First-principles data

DFT-PBEsol run on trigonal Sr3GeS in P3m1, no. 156, +2% equibiaxial strain in (0001) finished: calculated band gap = 0.18 eV